Task: estimate the r2SCAN+SOC result for Hf2Ta3Si4 (P21/c) (remark: doubtful: it includes the strain energy of another functional's geometry).
Answer: formation energy -0.81 eV/atom

Task: estimate the HSE03 result for substitutional cesium on the barium site (CsBa) in BaRh2Zn2 (I4/mmm) (1/5 substitution).
Answer: density of states within about 0.4 eV of the Fermi level 0.323 states/eV per atom